DFT results

According to HISS+SOC, the (100) surface of InGaWO6 (P-421m) (9.4 Å film) has a calculated band gap of 3.88 eV. At the DFT (r2SCAN) level, LaAg2AlIn (P4/mmm) shows a cell volume per atom of 23.1 Å3/atom. According to SCAN+rVV10, BaSr2CaO4 (P4/mmm) has a cell volume per atom of 17.5 Å3/atom. According to MS0, a Br-on-Se substitution (site 5 of 7) in Hf3ZrSe7Te (P3m1) (substitution level 1/21) has a D(E) averaged from about 0.4 eV below to about 0.4 eV above E_F of 0.250 states/eV per atom. At the DFT (r2SCAN) level, the (110) surface of La2AuP2O (C2/m) (11.9 Å film) shows a calculated band gap of 0.54 eV. According to rev-vdW-DF2, a neutral Pd vacancy defect (site 1 of 2) in Pd6CuGa (P4/mmm) (32 atoms per supercell) has a D(E) averaged from about 0.4 eV below to about 0.4 eV above E_F of 0.887 states/eV per atom. According to hybrid DFT (HSE06), the (10-11) surface of Sc2Hf2Co3 (R-3m) (11.2 Å film) (remark: doubtful: it includes the strain energy of another functional's geometry) has an E_surf of 1.93 J m-2. According to hybrid DFT (HSE06), a sheet of Co2TeO3Cl2 (P21/m) (1 layer) has a calculated band gap of 3.28 eV. At the hybrid DFT (HSE06) level, the (11-20) facet of MgCd2Se2Te (P3m1) (8.7 Å thick) shows a CBM depth below vacuum of 3.69 eV. At the hybrid DFT (HSE06) level, the (10-11) facet of WRh3 (P6_3/mmc) (9.6 Å thick) shows a D(E) averaged from about 0.2 eV below to about 0.2 eV above E_F of 0.709 states/eV per atom. At the optB88-vdW level, the (11-20) surface of Co3AgCu2 (P3m1) (3.8 Å film) shows a magnetization M of 0.89 μB per atom. At the r2SCAN+rVV10 level, a Cu-on-Co substitution (12-fold site) in Ti4Co7Ge3Si3 (R3m) (substitution level 1/14) shows a substitutional energy of 0.91 eV.